vdW-DF-cx predicts that Heusler FeCo$_{2}$Ge (#225) has a mean Fermi velocity ⟨v$_{F}$⟩ of 2.338 10⁵ m/s and a maximum atom-resolved spin moment of 2.807 Bohr magnetons. DFT-PBE predicts that LaVZn2 (P4/mmm) (remark: not the ground state) has a mean Fermi velocity ⟨v$_{F}$⟩ of 2.419 10⁵ m/s, a spin polarization P close to the Fermi level of -0.31 % and a maximum atom-resolved spin moment of 1.917 Bohr magnetons. DFT-PBE gives hcp Rh (P63/mmc) (-0.5% uniaxial strain along [0001]) (remark: doubtful) a mean Fermi velocity ⟨v$_{F}$⟩ of 3.648 10⁵ m/s. DFT-PBEsol predicts that PdAu (#166) (uniaxially strained by +1.2% along [1-100]) has a mean Fermi velocity ⟨v$_{F}$⟩ of 4.994 10⁵ m/s, an energy difference ΔE with respect to the unstrained lattice of 0.803 meV atom⁻¹ and a uniaxial stress (+ tensile, − compressive) of 1.392 GPa. DFT (r2SCAN) gives MnCoAlSi (F-43m) (+0.75% uniaxial strain along [111]) a mean Fermi velocity ⟨v$_{F}$⟩ of 3.481 10⁵ m/s. r²SCAN+rVV10 predicts that AlBNSb (P3m1) (remark: doubtful) has a mean Fermi velocity ⟨v$_{F}$⟩ of 9.835 10⁵ m/s. optB88-vdW gives δ-NbN (under 5 GPa) a mean Fermi velocity ⟨v$_{F}$⟩ of 8.520 10⁵ m/s. DFT-PBEsol predicts that MoAl (#65) (uniaxially strained by +1.5% along [100]) (remark: doubtful) has a mean Fermi velocity ⟨v$_{F}$⟩ of 6.085 10⁵ m/s and an energy difference ΔE with respect to the unstrained lattice of 2.083 meV atom⁻¹. DFT-PBEsol gives Cu$_{2}$AlSn (#187) (constrained to the Au$_{2}$AlSn lattice) a mean Fermi velocity ⟨v$_{F}$⟩ of 10.32 10⁵ m/s. DFT (r2SCAN) gives ordered Sn$_{0.5}$Ge$_{0.5}$ (#194) a mean Fermi velocity ⟨v$_{F}$⟩ of 9.906 10⁵ m/s. DFT-PBEsol gives LuIn$_{3}$ (#221) (under biaxial strain of -3.6% in the (001) plane) (remark: doubtful) a mean Fermi velocity ⟨v$_{F}$⟩ of 6.684 10⁵ m/s. DFT-PBE predicts that ordered Ta$_{0.5}$Nb$_{0.5}$P (#156) has a mean Fermi velocity ⟨v$_{F}$⟩ of 2.257 10⁵ m/s.